When pyrite-type palladium diselenide is calculated with r²SCAN, the bulk modulus is 92 GPa. We ran AM05 on Co1 Li1 Mg1 Pb1 (F-43m, cubic) and found that its D(E) averaged from about 0.2 eV below to about 0.2 eV above EF is 0.706 states/eV per atom, its mean Fermi speed is 4.481 10⁵ m/s and its degree of spin polarisation around EF is -10.81 %. We ran GGA-PBEsol on ordered Hf₀.₅Ti₀.₅Si₂ (F222, orthorhombic) ((001)-plane biaxial strain: +2.4%) and found that its atomic volume is 15 Å³ per atom. We ran HSE on O1 P1 Ru1 Y1 (P4/nmm, tetragonal) ((001)-plane biaxial strain: +1%) and found that its computed bandgap is 0.0 eV. We ran GGA-PBEsol on tetragonal TaRu ((100)-plane biaxial strain: +1%) and found that its R at 589 nm is 51.44 %, its refractive index at 589 nm is 4.013, its absorption index k at 589 nm is 2.816 and its refractive index at 193 nm is 1.217. When LiNbO3-type zinc metagermanate ((11-20)-plane biaxial strain: -2.4%) is calculated with r²SCAN, the atomic volume is 9 Å³ per atom. When FeCo2Ni9 (P4/mmm) (at 4 GPa) is calculated with HSEsol, the magnetic moment per atom is 1.2 μ_B/atom. We ran TPSS on Ca2 O8 Si3 (C2/m, monoclinic) and found that its computed bandgap is 4.8 eV. When C3 Cl3 N3 (C2/c, monoclinic) is calculated with rVV10, the computed minimum direct band gap is 3.714 eV. When O1-nickel dioxide (uniaxial strain ε = +1.6% along [1-100]) is calculated with optB88-vdW (remark: doubtful: it relaxed to a cell whose proportions differ from the given one's by over 8%), the atomic volume is 10 Å³ per atom. When Ga2 Ir2 Pb1 (P6₃/mmc, hexagonal) is calculated with HSE, the ΔEf is -0.2 eV/atom. We ran r²SCAN on Ti2NiZn5 (I4/mmm) (-1% biaxial strain in the (110) plane) and found that its strain component in the direction normal to (110) is 1.365 %. We ran GGA-PBEsol on IrCo5 (P-62m) and found that its unit-cell parameter a is 4.343 Å, its lattice parameter c is 4.053 Å, its density is 12.21 g/cm3, its ⟨dNN⟩ is 2.483 Å, its shortest Co nearest-neighbour distance is 2.476 Å and its largest Co–ligand distance in the first coordination shell is 2.571 Å. When ordered Cd₀.₂Hg₀.₄Zn₀.₄Se (R3m, rhombohedral) is calculated with MACE-MPA-0+D3(BJ) (machine-learned potential), the atomic volume is 27 Å³ per atom. When MgCd2Zn2O5 (I-4m2) (-1.6% biaxial strain in the (001) plane) is calculated with HSE, the computed minimum direct band gap is 1.896 eV and the median of the optical transition energies is 8.616 eV. When Y3InN2 (P63/mmc) (at 8 GPa) is calculated with r²SCAN, the unit-cell parameter a is 3.430 Å, the lattice parameter c is 20.91 Å, the density is 6.382 g/cm3, the ⟨dNN⟩ is 2.509 Å, the shortest N nearest-neighbour distance is 2.349 Å and the largest N–ligand distance in the first coordination shell is 2.444 Å. When Ag8Si (I4/mmm) is calculated with r²SCAN, the ΔEf is 0.1 eV/atom. We ran SCAN on Mg2Al2MnS6 (C2/m) (remark: doubtful) and found that its hole conductivity effective mass (directional harmonic mean) is 1.432 mₑ. We ran GGA-PBEsol on Hf3 Nb1 S8 (R-3m, rhombohedral) and found that its D(E) averaged from about 0.4 eV below to about 0.4 eV above EF is 0.303 states/eV per atom. We ran r²SCAN on ordered Hg₀.₄Mg₀.₆Se₀.₈Te₀.₂ (Imm2, orthorhombic) and found that its computed minimum direct band gap is 0.743 eV. We ran SevenNet-l3i5 (machine-learned potential) on Cl5 In1 Mg1 (Immm, orthorhombic) and found that its lowest optical phonon frequency at Γ (imaginary shown as negative) is -106.4 cm^-1. When HgI (I4/mmm) (-1% biaxial strain in the (001) plane) is calculated with GW (G0W0 from r²SCAN), the computed minimum direct band gap is 3.138 eV. When Hf1 Ir6 Ta1 (Fm-3m, cubic) is calculated with r²SCAN, the D(E) averaged from about 0.2 eV below to about 0.2 eV above EF is 0.479 states/eV per atom. We ran HSE on C6 Co1 Cs2 N6 Na1 (Fm-3m, cubic) (remark: doubtful) and found that its CBM effective mass is 4.44 mₑ. We ran PET-OMAD-S (machine-learned potential) on Cd7 Se5 Te2 (R3m, rhombohedral) and found that its bulk modulus is 47 GPa. When ordered Hf₀.₅Ti₁.₅CN (Pmmm, orthorhombic) ((001)-plane biaxial strain: -0.5%) is calculated with MACE-MPA-0 (machine-learned potential), the strain energy Es is 1.006 meV per atom and the avg. in-plane stress (+ = tension) is -3.114 GPa. We ran r²SCAN+rVV10 on Al1 B4 Mn3 (Pmmm, orthorhombic) ((001)-plane biaxial strain: -2%) and found that its magnetic moment per atom is 0.8 μ_B/atom. We ran GGA-PBEsol on S1 Sb1 Sc2 (R-3m, rhombohedral) and found that its ΔEf is -1.4 eV/atom. We ran r²SCAN on Hf1 S6 Zr2 (P-3m1, trigonal) and found that its density is 5.244 g/cm3, its ⟨dNN⟩ is 2.555 Å, its unit-cell parameter a is 4.702 Å, its lattice parameter c is 9.151 Å and its average distance from the S site to its 4 nearest neighbors is 2.708 Å. We ran OFR2 on La1 Pt1 Si1 Sn2 (I4mm, tetragonal) and found that its D(E) averaged from about 0.2 eV below to about 0.2 eV above EF is 0.286 states/eV per atom. We ran GGA-PBEsol on Hg2 Mg1 Se1 Te2 (P3m1, trigonal) (with the lattice vectors of Hg₂CdSeTe₂) and found that its elastic stiffness coefficient c44 is 11.56 GPa, its ν_VRH is 0.343, its polycrystalline longitudinal elastic wave velocity vl is 2.953 km/s, its shear sound speed (polycrystalline) is 1.444 km/s and its elastic Debye temperature θD is 151.2 K. We ran DD-r²SCANH on H4 Ni1 Rb2 (I4/mmm, tetragonal) and found that its computed minimum direct band gap is 4.732 eV.